First-principles data

Q: What does RPBE give for lateral Ru transport along the coincidence interface of the (111) face of Cu with the Si-terminated (111) face of 3C-SiC (domain-matched at 13:9 surface unit cells, 13.9° twist, SiC carrying strains of -1.4% and -1.4%) (remark: the same calculation in r2SCAN missed its lab check; an idealized interface; may depend on the cell's width)?
A: The energy of the pair of substitutional Ru and a vacancy on Cu sites above the most stable state of Ru there is 0.86 eV.